surface reaction AlH3Cl* + RhCl2* ⟶ AlH2Cl* + RhHCl2* on the Al/Rh-terminated RhAl(110) slab
functional: r2SCAN+rVV10//rev-vdW-DF2
remark: the same calculation in rev-vdW-DF2 missed its lab check; only an estimate, as no saddle converged; further bonds break past the saddle
activation barrier with respect to the separately adsorbed reactants: 0.75 eV

Mg3Ir (space group P63cm), r2SCAN structure
functional: LAK + Boltzmann transport with a constant mean free path
remark: the same calculation in r2SCAN missed its lab check; the mean Hall coefficient's sign depends on the scattering that is assumed
1/(e·abs(mean R_H)) at 295 K: 26.3 ×10²² cm⁻³
Hall mobility μ_H at 295 K per nanometer of mean free path: 0.139 cm²/(V s)

silicon-I, complex formed by a C interstitial defect and a Sn substitutional, q = +1, S = 1/2, approximate Cs symmetry
functional: PBEsol on HSE06 geometries
remark: sensitive to the k-mesh
net unpaired spin on all carbon atoms combined: 0.18 electrons
net unpaired spin on all silicon atoms combined: 0.81 electrons
net unpaired spin on all tin atoms combined: 0.00 electrons

zinc-blende gallium(III) arsenide (space group F-43m, cubic), Li-for-Ga substitution, lowest-energy configuration for each charge state
functional: r²SCAN
diagonal component of the isotropic elastic dipole tensor, P_11 = P_22 = P_33 (charge state -2, E_F at VBM, positive for lattice expansion): -0.1 eV

clean α-Al2O3(0001), F atom (bonded to Si; one of 2 alike) of intact adsorbed SiF4, 0.73 nm⁻² coverage
functional: PBEsol ΔSCF on r2SCAN+rVV10 geometries
remark: not checked against measurements; partly dissociated, with a bond stretched by over 18%; a bond of the surface opens
ΔBE(F 1s) vs. F bonded to Si in SiF4(g): -2.34 eV

Ga-substituted wurtzite Al0.83Sc0.17N (16.7% cation-site substitution), stress-free, Al32Sc8Ga8N48 SQS supercell, one configuration
functional: PBEsol
remark: the same calculation in r2SCAN+rVV10 missed its lab check
square of the thickness-mode electromechanical coupling factor k_t: 10.4 %

the gas-phase reaction Ir(MeCp)(cod) + NH3 → Ir(NH2)(cod) + MeCpH, cod: 1,5-cyclooctadiene
functional: ωB97M-V
absolute value of the TS imaginary frequency: 955 cm⁻¹
d(N-H) of the breaking bond in the transition state: 1.481 angstrom
d(Ir-C) of the breaking bond in the transition state: 3.187 angstrom
C-H distance of the forming bond at the TS: 1.253 angstrom
Ir-N distance of the forming bond at the TS: 2.056 angstrom

reaction CH3* → CH2* + H* on Al-terminated RuAl(100) precovered with 5.6 CH3 per nm², supercell area of 1.07 nm²
functional: RPBE//rev-vdW-DF2
remark: the layer rearranges into a higher form than its reference, and a lower one may exist
reaction barrier measured from the adsorbed reactant: 1.79 eV

polar o-phase of HfO2 (Pca2₁), fully relaxed cell
functional: PBEsol
a lattice parameter: 5.228 angstrom
lattice parameter b: 5.018 angstrom
c-axis lattice constant: 5.042 angstrom

gas-phase dissociative ionization e⁻ + GaMe(AsH3) → GaMe + AsH3⁺ + 2 e⁻
functional: ωB97M-V//ωB97X-D3(BJ)
remark: not checked against measurements
0 K thermochemical limit for the reaction: 9.79 eV

Nb5Ga13 (space group Cmmm, orthorhombic), structure optimized with r2SCAN, axes chosen so that b > a > c
functional: LAK
average carrier speed at the Fermi level: 4.69 ×10⁵ m/s

SiI3OCH(CH2N(CH3)2)(CH3) adsorbed on Si-terminated NiSi2(111)
functional: rev-vdW-DF2
remark: this method missed its lab check
adsorption energy (negative values indicate binding): -1.37 eV
formation energy (against CH4(g), NH3(g), H2O(g), SiH4(g), HI(g) and H2(g)): 0.27 eV

PH3 adsorbed on bare Ti(0001), coverage 0.84 per nm², reacted: split into P (on Ti) and 3 × H (on Ti), 3 P-H bonds opened
functional: r2SCAN+rVV10
remark: the slab's magnetism is unchecked; the slab's magnetism is probably much exaggerated
ΔΦ_ads: 0.36 eV
modulus of the adsorbate's Hirshfeld-projected spin magnetic moment: 0.17 μ_B

beta-diniobium nitride (space group P-31m, trigonal)
functional: r2SCAN+rVV10//rev-vdW-DF2
remark: not checked against measurements
Δ_fH at T = 298 K, harmonic, referenced to Nb(s) + N2(g) at p(N2) = 1 bar: -1.100 eV/atom

Ge(100)-(2×1), with one H on each dimer atom, etch step (*Ge)2(*GeH)GeH + HF(g) + H2O(g) → (*Ge)2GeHF + *GeH2 + H2O(g) (HF breaking the Ge-Ge dimer bond, with H2O as the proton's relay), 1.28 nm² cell
functional: HSE06-D3(BJ)//r2SCAN+rVV10
remark: its k-points omit Γ, so the gap may be too wide
E_LUMO − E_vac of the slab (after the step, any gaseous product desorbed): -3.50 eV

W solute at the (10-12)[1-210] STGB in hcp Ru, taking the place of ruthenium atoms, 2.92 solute atoms per square nanometre
functional: PBEsol + Landauer transport
remark: the same calculation in r2SCAN missed its lab check on pure metals' clean boundaries; may not be converged
change in specific resistance relative to the clean grain boundary: -0.004 fΩ m²
resistance-area product: 0.540 fΩ m²
mean electron reflectivity: 48.3 %
conductance per area from the Landauer formula: 0.8942 ×10¹⁵ S/m²

Zr-doped β-Ga2O3 (C2/m, 4.17% of Ga sites substituted, 1.6×10²¹ cm⁻³), neutral dopants periodically arranged on C_s sites with 6-fold oxygen coordination, undoped lattice constants from r2SCAN, SOC omitted
functional: LAK on r2SCAN geometries
remark: not checked against measurements
ΔE_VBM (doped minus undoped, host cores aligned): -0.069 eV
unfolded spectral weight of the valence band maximum: 94 %
Zr-projected weight of the valence-band edge: 0.0 %
energy shift of the bottom of the conduction band on doping, with the cores of the host atoms lined up: 0.072 eV
fraction of spectral weight preserved at the conduction band edge: 95 %
CBM weight on Zr: 0.9 %

ScNi2Ga (space group Fm-3m, cubic)
functional: HSE06
remark: not checked against measurements; this method has a lower state, which isn't used
ρλ at constant λ: 8.57 ×10⁻¹⁶ Ω m²

polar orthorhombic (Pca21) HfO2 with La on 6.25% of the cation sites and Mo on 3.12% of the cation sites, stress-free, one quasi-random Hf29La2MoO64 cell
functional: r²SCAN
remark: not checked against measurements
a lattice parameter: 5.286 angstrom
lattice parameter b: 5.075 angstrom
c-axis lattice constant: 5.098 angstrom

amorphous InGaZnO4 of low density (5.53 g/cm³)
functional: r²SCAN
remark: a learned potential made the glass
share of linked metal-oxygen polyhedra that share a corner: 80 %
share of linked metal-oxygen polyhedra that share an edge: 20 %
share of linked metal-oxygen polyhedra that share a face: 0 %

the third transition state in the aqueous cleavage of the Si-N bond of SiF3-N(SiH3)2 (a cluster model of silicon nitride) by water (helped by NH3), 3 further explicit waters, etchant at 1 mol/L, associative path; at this point: H transfer
functional: ωB97M-V/SMD//B3LYP-D4
Si-N Wiberg bond order (bond to the leaving group): 0.49
intrinsic atomic orbital partial charge on the central silicon atom: 1.98 e
intrinsic atomic orbital (IAO) charge of the departing nitrogen: -1.21 e

reaction Pt(acac)* → Pt(CH3C(O)CHC(CH2)O)* + H* on Si-terminated PtSi(011) (axes b < a < c), acac: acetylacetonate
functional: harmonic transition-state theory on RPBE//rev-vdW-DF2
remark: the barrier may be too low, as DFT didn't follow the whole path
log10 of the forward rate constant in s⁻¹ at 200 °C: 2.1
log10 of the forward rate constant in s⁻¹ at 300 °C: 3.9
log10 of the forward rate constant in s⁻¹ at 400 °C: 5.2
base-10 logarithm of the per-site reverse rate constant in s⁻¹ at 300 °C and unit coverages: 2.3

polar orthorhombic (Pca21) Hf0.5Zr0.5O2 with La on 6.25% of the cation sites and compensating vacancies on 1.56% of the O sites, clamped to the polar phase's (111) plane at +2% biaxial strain, in its own lowest orientation, one quasi-random Hf15Zr15La2O63 cell
functional: HSE06 on r2SCAN+rVV10 geometries
remark: not checked against measurements
theoretical band gap (counting any defect levels): 5.03 eV

self-standing TiO2(001) film of 6 cationic layers derived from the bulk brookite structure, Miller indices referred to a 9.2 × 5.4 × 5.1 Å cell, NH substituted for O, 2 per 50 Å² surface cell on each side
functional: PBEsol on r2SCAN+rVV10 geometries
remark: not checked against measurements; sensitive to the arrangement of H
vacuum-level difference ΔE_vac between the two sides (absolute value): 0.01 eV